## YSb/diamond(001) stack
DFT-r2SCAN results
interfacial energy per unit area (γ_int): 4.88 J/m2